Task: estimate the LDA result for CN2Nb2Ta in C2 ((100) in-plane biaxial strain of +3.6%, no out-of-plane cell relaxation) (remark: doubtful: the k-mesh, or the interpolation on it, may be too coarse).
Answer: electronic density of states near the Fermi level (within about 0.2 eV) 0.469 states/eV per atom

Q: What does revTPSS give for L12 Ni3Pt in Pm-3m?
A: The electronic density of states near the Fermi level (within about 0.2 eV) is 1.434 states/eV per atom, the degree of spin polarisation around EF is -69.11 % and the largest on-site spin moment is 0.746 μ_B.